Computed values

According to RPBE//rev-vdW-DF2, CH<sub>3</sub>OH adsorbed on Ru(0001) in the presence of 1.3 preadsorbed ethylbenzene molecules per nm² (1.59 nm² cell, PhEt: ethylbenzene) (remark: the same calculation in rev-vdW-DF2 missed its lab check on clean surfaces) has an adsorption energy E<sub>ads</sub> (negative = bound) of 0.03 eV. At the r2SCAN + T-matrix and Boltzmann transport level, substitutional B on the Zr site (B<sub>Zr</sub>) in monoclinic zirconium oxide (q = -1, B relaxed off-site to a vacancy–interstitial-like geometry, no electron–phonon scattering, isotropic average) (remark: this method missed its lab check on dopants that give free carriers; the defect's scattering is probably a little low; the host's anharmonic force constants fit less well than usual) shows a lattice thermal conductivity κ<sub>L</sub> (300 K, 1e17 defects/cm³) of 10.8 W/(m K), a lattice thermal conductivity at room temperature for a defect concentration of 1 × 10¹⁸ cm⁻³ of 10.7 W/(m K), a phonon contribution to the thermal conductivity at room temperature with 1 × 10¹⁹ defects per cm³ of 10.4 W/(m K), a lattice thermal conductivity κ<sub>L</sub> (300 K, 1e20 defects/cm³) of 8.36 W/(m K) and a 300 K lattice thermal conductivity at a defect density of 1E21 cm-3 of 4.21 W/(m K). At the r2SCAN+rVV10 on r2SCAN geometries level, an extra Mo atom in hydrogenated amorphous silicon carbide (SiC:H) with 42% H (charge +2, Fermi level at mid-gap, mean over cells' lowest sites) (remark: not checked against measurements; the glass is a bond-switching model) shows a heat of solution relative to bulk Mo of 4.84 eV and a dissolution energy with respect to a free Mo atom of -1.15 eV. At the r2SCAN+rVV10 level, the WCl<sub>5</sub>/RuAl(110) adsorption system with a bare substrate (coverage 1.00 per nm², reacted: split into WCl3 (on Al and Ru) and 2 × Cl (on Al and Ru), 2 W-Cl bonds opened) (remark: this method missed its lab check; other products may be lower) shows a reactive adsorption energy E<sub>ads</sub> vs. gas-phase adsorbate (more negative = stronger binding) of -5.20 eV. At the r²SCAN level, F on C's site next to P on Si's site in 4H-SiC (P63mc) (in its lowest form at each charge) (remark: not checked against measurements) shows a relaxation volume in charge state +2 with the Fermi level at the valence band maximum of 4.3 Å^3, a charge-state +2 relaxation volume, Fermi level pinned to the conduction band edge of 5.0 Å^3, a formation energy shift per percent of tensile biaxial (001) strain, q = +2, at E<sub>F</sub> = E<sub>V</sub> of -197 meV/%, a minimum ∂E<sub>form</sub>/∂ε over orientations, uniaxial tension along [100] with lateral relaxation, charge state +2, Fermi level at E<sub>v</sub> of -138 meV/% and a max. dE_f/dε over orientations (uniaxial stress ∥ [100], tensile ε > 0, q = +2, E<sub>F</sub> = E<sub>VBM</sub>) of -48 meV/%. At the transition-state theory on optB88-vdW//r2SCAN+rVV10 level, tricarbonyl(trimethylenemethane)ruthenium adsorbed on a full inhibitor layer of acetic acid (bound by AcOH → C2H3O2* + ½ H2; 7.4 per nm²), less one molecule per cell, on W(110) (clean surface) (1.48 nm² surface unit cell, gas-phase pressure of 10 Pa) (remark: not checked against measurements; with estimated vibrations) shows a lg θ<sub>eq</sub> for molecular adsorption at 250 °C, with no reactions considered of -10.5. At the GGA-PBEsol level, a random distribution of Al on the Ca sublattice of Al<sub>2</sub>Ca (Fd-3m) (concentration 18% on the calcium sublattice, 5.9 per 100 sites overall) shows a typical Ca–Ca nearest-neighbor distance of 3.43 angstrom, a typical separation of Ca from its nearest Al neighbour of 3.21 angstrom and a typical Al–Al nearest-neighbor distance of 2.76 angstrom. At the scalar-relativistic ωB97M-V level, the Zn–Zn pair (neutral atoms, isolated) (state: lowest found, energy reference: free atoms) (remark: not checked against measurements) shows an interatomic potential at 0.25 Å of 9306.3 eV, an interatomic potential at 0.3 Å of 6079.2 eV, an interatomic potential at 0.35 Å of 4109.3 eV, an interatomic potential at 0.4 Å of 2765.2 eV, an interatomic potential at 0.45 Å of 1922.0 eV and an interatomic potential at 0.5 Å of 1383.1 eV. According to r²SCAN, the bound vacancy–phosphorus pair in molybdenum (Im-3m) (P adjacent to 14 Mo) has a partial charge on phosphorus from Bader analysis of -1.01 e and a Bader atomic volume of phosphorus of 16.8 Å^3. According to r²SCAN, an O atom (bonded to 1 In and 3 Zn; 2.65 Å from the defect) at interstitial H (charge -1; as H on metal; nearest metals In at 1.9 Å, In at 1.9 Å, Ga at 2.7 Å, Zn at 3.0 Å and Zn at 3.0 Å) in amorphous In-Ga-Zn-O (In:Ga:Zn = 3:1:1) (remark: such values missed their lab check; a learned potential made the glass; usually not the lowest form at this charge; includes a lasting rearrangement of the glass) has a ¹⁷O NMR quadrupolar coupling parameter C_Q of 2.75 MHz and an asymmetry parameter of the nuclear quadrupole interaction of 0.70. According to r2SCAN + Landauer transport, the Σ29 (520)[001] symmetric tilt grain boundary in fcc Ir (remark: this method missed its lab check; may not be converged) has an AR of 0.713 fΩ m², a mean electron reflection probability of 59.3 % and a conductance per area from the Landauer formula of 0.8320 ×10¹⁵ S/m². At the B2GP-PLYP-D3(BJ)//ωB97X-D3(BJ) level, gaseous Mn(CO)3⁻ (triplet, anion of: tricarbonylmanganese) (remark: the singlet is spin-contaminated, so the true gap may differ much; a ground state's spin is unsure) shows a ΔE<sub>elec</sub>(singlet − triplet) of -0.24 eV. At the r2SCAN-D4//ωB97X-D3(BJ) level, the gas-phase dissociative ionization e⁻ + VEtCl3 → VEtCl2 + Cl⁺ + 2 e⁻ (remark: not checked against measurements) shows a thermochemical threshold E<sub>th</sub>(0 K) of 16.71 eV. According to GGA-PBEsol, Chevrel-phase YMo<sub>6</sub>S<sub>8</sub> (R-3) (at the r2SCAN equilibrium geometry) has a G/A (ballistic) across (0001) of 0.248 ×10¹⁵ S/m², a G/A (ballistic) across (10-10) of 0.100 ×10¹⁵ S/m², a G/A (ballistic) across (11-20) of 0.100 ×10¹⁵ S/m² and a G/A (ballistic) across (10-11) of 0.163 ×10¹⁵ S/m². At the r²SCAN level, substitutional Si on the Ga site (Si<sub>Ga</sub>) in gallium(III) phosphide (net charge +1 e) shows a mean QTAIM charge q(P) of 4 atoms 2.3 Å from the centre of the defect of -1.03 e and a mean QTAIM charge q(Ga) of 11 atoms 3.9 Å from the centre of the defect of 0.80 e. At the r2SCAN+rVV10 level, the reaction Si-C + NH3 → Si-NH2 + H-C of one molecule with one Si-C bond in organosilicate glass (SiCOH) with CH2 as a quarter of its bridges (modelled as Si32C16O48H32) (at one 1.85 Å bond picked as typical, with the attacked Si bonded to 2 O and 2 C, and the leaving C to 2 H and 2 Si at angles of 110°, 110° and 111° to the bond) (remark: this method missed its lab check on reaction energies; the glass is a bond-switching model) shows a ΔG<sub>rxn</sub> (25 °C, each gas at 1 bar) of 0.67 eV, a ΔG<sub>rxn</sub> (400 °C, each gas at 1 bar) of 1.22 eV and a ΔG<sub>rxn</sub> (900 °C, each gas at 1 bar) of 1.91 eV.